| Crystal | Method | Remark | Migration barrier of the Mo self-interstitial [eV] |
|---|---|---|---|
| bulk self-diffusion of molybdenum | RPBE | the same calculation in r2SCAN missed its lab check | 0.03 |